Simulation summary

Fe9Al7In5 in P1 / HSE03 (remark: doubtful: it includes the strain energy of another functional's geometry) / E$_{mix}$ (ref. Fe$_{3}$Al$_{4}$ and Fe$_{3}$In$_{4}$, both C2/m): 60.12 meV/atom
Fe$_{9}$Al$_{8}$In$_{4}$ in P1, triclinic / HSE03 (remark: doubtful: it includes the strain energy of another functional's geometry) / E$_{mix}$ (ref. Fe$_{3}$Al$_{4}$ and Fe$_{3}$In$_{4}$, both C2/m): 43.50 meV/atom